Computed values

compound; space group; case; method; nearest-neighbour Au–P distance, charge state -2 [Å]; Au displacement from the ideal lattice site, charge state -2 [Å]
Ga3AlP4; P-43m; Au on Ga's site, an ordered alloy; HSE06; 2.41; 0.01